{"formula": "ordered Zr0.5Hf0.5Cu", "sg": "Pmma", "xc": "GGA-PBE", "cell length a [Å]": 4.136, "length of lattice vector b [Å]": 3.224, "c-axis length [Å]": 10.43, "theoretical density [g/cm3]": 9.473, "nearest-neighbor distance averaged over all atoms [Å]": 2.651, "shortest Hf–X distance (X in the first shell) [Å]": 2.754}